DFT results

DD-r²SCAN run on wurtzite aluminium nitride, point defect C_N, ground-state structure at each charge state q (remark: not checked against measurements) finished: min eig(Pij), elastic dipole tensor, q = +1, EF − E_VBM = 0 (positive for expansion) = 1.2 eV, elastic dipole tensor, middle principal component, q = +1, EF at VBM, positive if the defect expands the lattice = 7.9 eV, P1 in the +1 charge state for EF = Ev (elastic dipole principal values ordered P1 ≥ P2 ≥ P3, positive for dilatation of the crystal) = 9.9 eV
HSE06 hybrid DFT run on polar Pca2₁ phase of ZrO2 with 3.12 cat.% Ca and 3.12 cat.% Mo, 0 GPa, Zr30CaMoO64 quasirandom supercell, single configuration (remark: not checked against measurements) finished: calculated band-gap energy (counting any defect levels) = 3.45 eV